{"compound": "Cd₂Fe₃Si", "space_group": "R-3m", "system": "(0001)-plane biaxial strain: +1.6%", "method": "HSE06 hybrid DFT", "calculated E_gap [eV]": 0.00}
{"compound": "Sc₂TiN₃", "space_group": "I4/mmm", "method": "HSE06 hybrid DFT", "calculated E_gap [eV]": 0.00}
{"compound": "wurtzite ZnO", "method": "HSE06 hybrid DFT", "calculated E_gap [eV]": 2.34, "experimental value": "band gap 3.4 eV (0 K)"}
{"compound": "Mg2Si2P2SbAs", "space_group": "P1", "method": "DD-r2SCANH", "calculated E_gap [eV]": 1.75}
{"compound": "In₃Al₂GaSb₆", "space_group": "P31m", "system": "+1.5% biaxial strain in (0001), no Poisson relaxation", "method": "HSE06 hybrid DFT", "calculated E_gap [eV]": 0.62}
{"compound": "InGa₆As₇", "space_group": "R3m", "system": "lattice parameters set to InGa₆P₇ values", "method": "revPBE0+SOC", "calculated E_gap [eV]": 2.07}
{"compound": "IrRhZnAl", "space_group": "F-43m", "system": "-2.4% biaxial strain in (110), no Poisson relaxation", "method": "HSE06 hybrid DFT", "calculated E_gap [eV]": 0.00}
{"compound": "Ta2GaC MAX phase", "space_group": "P63/mmc", "system": "-1.2% uniaxial strain along [1-100]", "method": "HSE06 hybrid DFT", "calculated E_gap [eV]": 0.00}